Simulation summary

When GeRhS (space group P2₁, #4) is calculated with r2SCAN, the energy of formation is -0.59 eV per atom.
We ran r2SCAN+rVV10 on Ce₂K₃Se₆V (space group C2/m, #12) and found that its energy of formation is -1.70 eV per atom.
When AuLaS₂ (space group Pbcm, #57) is calculated with r2SCAN, the energy of formation is -1.57 eV per atom.
We ran r2SCAN on H₉K₂Re (space group P6̄2m, #189) and found that its energy of formation is -0.33 eV per atom.
We ran r2SCAN on Ba3CaPa2O9 (space group P-3m1) and found that its energy of formation is -3.53 eV per atom.
When O₆SbSr₂Y (space group R3̄, #148) is calculated with r2SCAN, the energy of formation is -2.94 eV per atom.
We ran r2SCAN on Zr4In3Al (space group P4/mmm) and found that its energy of formation is -0.45 eV per atom.
We ran r2SCAN on Cu₃Ga₂Y (space group Cmmm, #65) and found that its energy of formation is -0.42 eV per atom.
When BaRh₄S₈ (space group C2/m, #12) is calculated with r2SCAN, the energy of formation is -0.90 eV per atom.
When Cl₆KRbV (space group C2, #5) is calculated with r2SCAN+U+rVV10, the energy of formation is -1.67 eV per atom.
When CsCaAsI6 (space group P312) is calculated with r2SCAN+rVV10, the energy of formation is -1.05 eV per atom.
When RuSc₃Zn₈ (space group R3m, #160) is calculated with r2SCAN, the energy of formation is -0.36 eV per atom.
When Dy₂O₅Se₂Ti₂ (space group I4/mmm, #139) is calculated with r2SCAN, the energy of formation is -3.12 eV per atom.
We ran r2SCAN on CaMnSb₃ (space group Pbcm, #57) and found that its energy of formation is -0.50 eV per atom.
When Al₅Co₂La (space group Immm, #71) is calculated with r2SCAN, the energy of formation is -0.47 eV per atom.
When EuZn₁₃ (space group Fm3̄c, #226) is calculated with r2SCAN, the energy of formation is -0.22 eV per atom.